At the r²SCAN level, a H–N defect pair (H(i)–N(O)) in IGZO (InGaZnO4) (P2/m) (Ga/Zn row ordering, q = 0, O site with Ga–O = 1.90 Å (×2) and Zn–O = 1.99–2.34 Å (×2)) shows a net Bader charge of one oxygen atom located 3.2 Å from the centre of the defect of -1.31 e, a net Bader charge of one oxygen atom located 3.3 Å from the centre of the defect of -1.31 e, a mean Bader charge on 4 O atoms at 3.4 Å from the defect centre of -1.30 e and a net Bader charge of one indium atom located 4.3 Å from the centre of the defect of 1.94 e.
According to r²SCAN on r²SCAN+rVV10 geometries, an O atom (in ClMoO2; bonded to Mo, and to Pd of the surface) of the adsorbed product of the step MoO2Cl2 → MoO2Cl* + Cl* on adsorbate-free Pd(111) (at a coverage of 0.95/nm²) (remark: the product may have lower forms) has a ground-state Bader charge of O of -0.84 e, a final-state Bader charge of O, including the core-hole charge of -0.61 e and an increase in the adsorbate's Bader electron population with the core hole (an overestimate of the charge transfer) of 0.81.
At the r²SCAN level, the C interstitial in quartz (silica) (P3_221) (net charge +2 e) (remark: metastable, as the same atoms form a lower defect) shows a net Bader charge of one oxygen atom located 3.1 Å from the centre of the defect of -1.61 e, a mean Bader charge on 2 Si atoms at 3.1 Å from the defect centre of 3.21 e, a net Bader charge of one silicon atom located 3.3 Å from the centre of the defect of 3.23 e, a net Bader charge of one silicon atom located 3.5 Å from the centre of the defect of 3.23 e, a net Bader charge of one oxygen atom located 3.7 Å from the centre of the defect of -1.61 e and a net Bader charge of one silicon atom located 3.9 Å from the centre of the defect of 3.22 e.
According to r²SCAN on r²SCAN+rVV10 geometries, a surface O atom (bonded to 4 Hf; 2.5 Å below the surface's top heavy atom; one of 8 alike) of F-terminated monoclinic HfO2(001) (7.6 bridging F/nm²) (remark: one of several forms of this termination; the surface is metastable, as it has a lower form) has a ground-state Bader charge of O of -1.34 e, a final-state Bader charge of O, including the core-hole charge of -0.82 e and a range (max − min) of O 1s shifts over like atoms in the initial-state approximation of 0.16 eV.